DFT results

isolated Ar⁰–Sn⁰ atom pair, lowest state found, classical two-body scattering using the repulsive portion of V(R), COM collision energy
functional: scalar-relativistic r²SCAN
remark: not checked against measurements
momentum transfer cross-section σ_mt at a collision energy of 100 eV: 4.58 Å²
momentum transfer cross-section σ_mt at a collision energy of 300 eV: 2.67 Å²
momentum transfer cross-section σ_mt at a collision energy of 1000 eV: 1.38 Å²
momentum transfer cross-section σ_mt at a collision energy of 3000 eV: 0.674 Å²

isolated Cr⁰–I⁰ atom pair, lowest state found, classical two-body scattering using the repulsive portion of V(R), COM collision energy
functional: scalar-relativistic CCSD(T)
remark: not checked against measurements; less sure, as one determinant describes the pair poorly
momentum transfer cross-section σ_mt at a collision energy of 3000 eV: 0.780 Å²

isolated Y⁰–Lu⁰ atom pair, lowest state found, classical two-body scattering using the repulsive portion of V(R), COM collision energy
functional: scalar-relativistic MP2
remark: not checked against measurements; far from CCSD(T), as second order isn't enough
momentum transfer cross-section σ_mt at a collision energy of 100 eV: 4.92 Å²
momentum transfer cross-section σ_mt at a collision energy of 300 eV: 3.17 Å²
momentum transfer cross-section σ_mt at a collision energy of 1000 eV: 1.81 Å²

isolated Nb⁰–Hf⁰ atom pair, lowest state found, classical two-body scattering using the repulsive portion of V(R), COM collision energy
functional: scalar-relativistic ωB97M-V
remark: not checked against measurements
momentum transfer cross-section σ_mt at a collision energy of 100 eV: 4.75 Å²
momentum transfer cross-section σ_mt at a collision energy of 300 eV: 3.17 Å²
momentum transfer cross-section σ_mt at a collision energy of 1000 eV: 1.86 Å²
momentum transfer cross-section σ_mt at a collision energy of 3000 eV: 1.04 Å²

isolated Al⁰–Mo⁰ atom pair, lowest state found, classical two-body scattering using the repulsive portion of V(R), COM collision energy
functional: scalar-relativistic CCSD(T)
remark: not checked against measurements; less sure, as one determinant describes the pair poorly
momentum transfer cross-section σ_mt at a collision energy of 300 eV: 2.19 Å²
momentum transfer cross-section σ_mt at a collision energy of 1000 eV: 1.05 Å²
momentum transfer cross-section σ_mt at a collision energy of 3000 eV: 0.501 Å²

isolated Y⁰–Re⁰ atom pair, lowest state found, classical two-body scattering using the repulsive portion of V(R), COM collision energy
functional: scalar-relativistic ωB97M-V
remark: not checked against measurements
momentum transfer cross-section σ_mt at a collision energy of 100 eV: 4.81 Å²
momentum transfer cross-section σ_mt at a collision energy of 300 eV: 3.22 Å²
momentum transfer cross-section σ_mt at a collision energy of 1000 eV: 1.88 Å²
momentum transfer cross-section σ_mt at a collision energy of 3000 eV: 1.04 Å²

isolated Re⁰–Pb⁰ atom pair, lowest state found, classical two-body scattering using the repulsive portion of V(R), COM collision energy
functional: scalar-relativistic LDA
remark: not checked against measurements
momentum transfer cross-section σ_mt at a collision energy of 100 eV: 5.94 Å²
momentum transfer cross-section σ_mt at a collision energy of 300 eV: 3.92 Å²
momentum transfer cross-section σ_mt at a collision energy of 1000 eV: 2.31 Å²
momentum transfer cross-section σ_mt at a collision energy of 3000 eV: 1.35 Å²

isolated C⁰–Cu⁰ atom pair, lowest state found, classical two-body scattering using the repulsive portion of V(R), COM collision energy
functional: scalar-relativistic r²SCAN
remark: not checked against measurements
momentum transfer cross-section σ_mt at a collision energy of 100 eV: 1.86 Å²
momentum transfer cross-section σ_mt at a collision energy of 300 eV: 1.08 Å²
momentum transfer cross-section σ_mt at a collision energy of 1000 eV: 0.519 Å²
momentum transfer cross-section σ_mt at a collision energy of 3000 eV: 0.214 Å²

isolated He⁰–Re⁰ atom pair, lowest state found, classical two-body scattering using the repulsive portion of V(R), COM collision energy
functional: scalar-relativistic ωB97M-V
remark: not checked against measurements
momentum transfer cross-section σ_mt at a collision energy of 100 eV: 1.72 Å²
momentum transfer cross-section σ_mt at a collision energy of 300 eV: 0.907 Å²
momentum transfer cross-section σ_mt at a collision energy of 1000 eV: 0.392 Å²
momentum transfer cross-section σ_mt at a collision energy of 3000 eV: 0.158 Å²

isolated Zn⁰–Bi⁰ atom pair, lowest state found, classical two-body scattering using the repulsive portion of V(R), COM collision energy
functional: scalar-relativistic LDA
remark: not checked against measurements
momentum transfer cross-section σ_mt at a collision energy of 100 eV: 4.78 Å²
momentum transfer cross-section σ_mt at a collision energy of 300 eV: 3.12 Å²
momentum transfer cross-section σ_mt at a collision energy of 1000 eV: 1.78 Å²
momentum transfer cross-section σ_mt at a collision energy of 3000 eV: 0.981 Å²

an isolated pair of neutral P and Ca atoms, lowest electronic state found, classical scattering by the repulsive part of the potential, by centre-of-mass energy
functional: scalar-relativistic CCSD(T)
remark: not checked against measurements
momentum transfer cross-section σ_mt at a collision energy of 100 eV: 3.37 Å²
momentum transfer cross-section σ_mt at a collision energy of 300 eV: 1.93 Å²
momentum transfer cross-section σ_mt at a collision energy of 1000 eV: 0.830 Å²
momentum transfer cross-section σ_mt at a collision energy of 3000 eV: 0.361 Å²

isolated Zr⁰–Ag⁰ atom pair, lowest state found, classical two-body scattering using the repulsive portion of V(R), COM collision energy
functional: scalar-relativistic r²SCAN
remark: not checked against measurements
momentum transfer cross-section σ_mt at a collision energy of 100 eV: 4.79 Å²
momentum transfer cross-section σ_mt at a collision energy of 300 eV: 3.09 Å²
momentum transfer cross-section σ_mt at a collision energy of 1000 eV: 1.79 Å²
momentum transfer cross-section σ_mt at a collision energy of 3000 eV: 0.955 Å²